We ran DFT-PBEsol on Pt7Ge [Fm-3m] and found that its E_form is -0.2 eV/atom.
When ordered Cd0.2Zn0.8S0.4Te0.6 [Cm] is calculated with DFT-r2SCAN, the E_form is -0.7 eV/atom.